First-principles data

aluminium nitride [P63mc, no. 186], ordered alloy with C on 1 of 8 Al sites, B4 parent lattice, cell formula Al7CN8, cell symmetry P3m1, total charge 0, shear plane (10-10), shear direction [-12-10], all other stresses zero by DFT (r2SCAN) (remark: run without spin, though a magnetic state lies lower at the highest stress) => energy increase ΔE relative to the unsheared crystal at 1.4% shear strain 0.7 meV per atom, energy increase ΔE relative to the unsheared crystal at 3.5% shear strain 4.5 meV per atom, energy increase ΔE relative to the unsheared crystal at 7% shear strain 17.8 meV per atom, energy increase ΔE relative to the unsheared crystal at 10.5% shear strain 39.4 meV per atom, energy increase ΔE relative to the unsheared crystal at 14% shear strain 68.6 meV per atom, energy increase ΔE relative to the unsheared crystal at 17.5% shear strain 104.1 meV per atom
TiN [Fm-3m], in compression along [110], other stresses relaxed by DFT (r2SCAN) => elastic strain energy per atom under a compressive strain of 0.8% 0.9 meV per atom, elastic strain energy per atom under a compressive strain of 2% 5.8 meV per atom, elastic strain energy per atom under a compressive strain of 4% 24.1 meV per atom, elastic strain energy per atom under a compressive strain of 6% 55.9 meV per atom, elastic strain energy per atom under a compressive strain of 8% 102.6 meV per atom, elastic strain energy per atom under a compressive strain of 10% 166.6 meV per atom
elemental silicon [Fd-3m, no. 227], under hydrostatic tension by DFT (r2SCAN) => stored elastic energy at 0.8% mean normal strain 3.5 meV per atom, stored elastic energy at 2% mean normal strain 20.7 meV per atom, stored elastic energy at 4% mean normal strain 77.6 meV per atom, stored elastic energy at 6% mean normal strain 163.6 meV per atom, stored elastic energy at 8% mean normal strain 272.7 meV per atom, stored elastic energy at 10% mean normal strain 399.5 meV per atom
iridium [Fm-3m, no. 225], tensile axis ∥ [210], all other σij = 0 by DFT (r2SCAN) (remark: past the first instability in r2SCAN) => elastic strain energy per atom under a tensile strain of 8.8% 145.3 meV per atom, elastic strain energy per atom under a tensile strain of 10% 179.8 meV per atom, elastic strain energy per atom under a tensile strain of 11.2% 214.1 meV per atom, elastic strain energy per atom under a tensile strain of 12.5% 246.9 meV per atom
SiO2 [P3121], α-quartz structure, in biaxial tension in (0001), equal strains in the plane, free along its normal by DFT (r2SCAN) => strain energy at 6.2% biaxial strain 24.6 meV per atom, strain energy at 6.5% biaxial strain 26.7 meV per atom, strain energy at 7% biaxial strain 31.3 meV per atom, strain energy at 8% biaxial strain 42.3 meV per atom, strain energy at 10% biaxial strain 71.3 meV per atom, strain energy at 12% biaxial strain 109.1 meV per atom
Cu [Fm-3m], in hydrostatic tension by DFT (r2SCAN) => stored elastic energy at 12% mean normal strain 468.1 meV per atom, stored elastic energy at 14% mean normal strain 594.1 meV per atom, stored elastic energy at 16% mean normal strain 724.9 meV per atom, stored elastic energy at 18% mean normal strain 858.0 meV per atom
gallium mononitride [P63mc, no. 186], wurtzite, equibiaxial tensile strain in the (0001) plane, out-of-plane stress relaxed by DFT (r2SCAN) => strain energy at 0.8% biaxial strain 1.9 meV per atom, strain energy at 2% biaxial strain 11.9 meV per atom, strain energy at 4% biaxial strain 46.1 meV per atom, strain energy at 6% biaxial strain 99.0 meV per atom, strain energy at 8% biaxial strain 167.5 meV per atom, strain energy at 10% biaxial strain 248.4 meV per atom
nickel monosilicide [Pnma, no. 62], MnP-type phase, cell edges b < a < c, stretched along [110] with zero transverse and shear stresses by DFT (r2SCAN) (remark: the structure may change to another form before the highest stress) => elastic strain energy per atom under a tensile strain of 12.8% 118.7 meV per atom, elastic strain energy per atom under a tensile strain of 13.1% 123.1 meV per atom, elastic strain energy per atom under a tensile strain of 13.8% 131.6 meV per atom, elastic strain energy per atom under a tensile strain of 15% 148.8 meV per atom, elastic strain energy per atom under a tensile strain of 17.5% 182.8 meV per atom
gallium monoarsenide [F-43m, no. 216], ordered alloy with Si on 1 of 8 Ga sites, charge-neutral Ga7SiAs8 cell with F-43m symmetry, under [111] uniaxial tensile stress, remaining stresses zero by DFT (r2SCAN) => elastic strain energy per atom under a tensile strain of 15% 134.3 meV per atom, elastic strain energy per atom under a tensile strain of 17.5% 174.3 meV per atom, elastic strain energy per atom under a tensile strain of 18.8% 194.5 meV per atom, elastic strain energy per atom under a tensile strain of 20% 213.6 meV per atom
platinum [Fm-3m, no. 225], shear plane (001), shear direction [100], remaining stresses zero by DFT (r2SCAN) (remark: a lower, probably false magnetic state was set aside) => energy increase ΔE relative to the unsheared crystal at 5.2% shear strain 4.9 meV per atom, energy increase ΔE relative to the unsheared crystal at 7% shear strain 7.1 meV per atom, energy increase ΔE relative to the unsheared crystal at 10.5% shear strain 7.7 meV per atom
aluminium oxide [R-3c, no. 167], corundum-type, uniaxial strain ⊥ (11-20), laterally clamped by DFT (r2SCAN) => elastic strain energy per atom under a tensile strain of 1.2% 1.9 meV per atom, elastic strain energy per atom under a tensile strain of 3% 11.4 meV per atom, elastic strain energy per atom under a tensile strain of 6% 43.4 meV per atom, elastic strain energy per atom under a tensile strain of 9% 91.8 meV per atom, elastic strain energy per atom under a tensile strain of 12% 151.8 meV per atom
W [Im-3m], in tension along [110], other stresses relaxed by DFT (r2SCAN) (remark: past the first instability in r2SCAN) => elastic strain energy per atom under a tensile strain of 22.5% 689.6 meV per atom, elastic strain energy per atom under a tensile strain of 25% 811.1 meV per atom, elastic strain energy per atom under a tensile strain of 27.5% 933.8 meV per atom, elastic strain energy per atom under a tensile strain of 30% 1056.2 meV per atom, elastic strain energy per atom under a tensile strain of 32.5% 1177.2 meV per atom, elastic strain energy per atom under a tensile strain of 35% 1295.5 meV per atom
carbon [P63/mmc, no. 194], graphitic lattice, stretched along [0001], otherwise stress-free by r²SCAN+rVV10 => elastic strain energy per atom under a tensile strain of 15% 13.6 meV per atom, elastic strain energy per atom under a tensile strain of 17.5% 16.7 meV per atom, elastic strain energy per atom under a tensile strain of 20% 19.8 meV per atom, elastic strain energy per atom under a tensile strain of 22.5% 22.8 meV per atom
molybdenum [Im-3m, no. 229], isotropic in-plane tensile strain, (111) orientation, out-of-plane lattice spacing optimized by DFT (r2SCAN) => strain energy at 0.8% biaxial strain 2.5 meV per atom, strain energy at 2% biaxial strain 15.5 meV per atom, strain energy at 4% biaxial strain 61.6 meV per atom
Fe [Im-3m], in tension along [100], other stresses relaxed by DFT (PBEsol) => elastic strain energy per atom under a tensile strain of 1% 0.7 meV per atom, elastic strain energy per atom under a tensile strain of 2.5% 4.2 meV per atom, elastic strain energy per atom under a tensile strain of 5% 15.2 meV per atom, elastic strain energy per atom under a tensile strain of 7.5% 31.0 meV per atom, elastic strain energy per atom under a tensile strain of 10% 49.9 meV per atom, elastic strain energy per atom under a tensile strain of 12.5% 71.2 meV per atom
ruthenium monoaluminide [Pm-3m, no. 221], isotropic in-plane tensile strain, (111) orientation, out-of-plane lattice spacing optimized by DFT (r2SCAN) (remark: run without spin, though a magnetic state lies lower at the highest stress; past the first instability in r2SCAN) => strain energy at 10% biaxial strain 299.9 meV per atom, strain energy at 12% biaxial strain 411.8 meV per atom, strain energy at 14% biaxial strain 533.7 meV per atom, strain energy at 16% biaxial strain 663.0 meV per atom, strain energy at 18% biaxial strain 797.3 meV per atom, strain energy at 20% biaxial strain 934.6 meV per atom